Calculated properties

Ni(Me-amd) adsorbed on Si-terminated NiSi2(111) precovered with 15.6 Ni per nm², 1.15 nm² cell, Me-amd: N,N'-dimethylacetamidinate; rev-vdW-DF2; shortest bond from adsorbate Ni to surface Ni 2.33 Å; shortest bond from adsorbate Ni to surface Si 2.58 Å; shortest bond from adsorbate N to surface Ni 1.95 Å; Ni-N bond length within the adsorbate 1.84 Å; longest C-N bond length within the adsorbate 1.46 Å; C-C bond length within the adsorbate 1.51 Å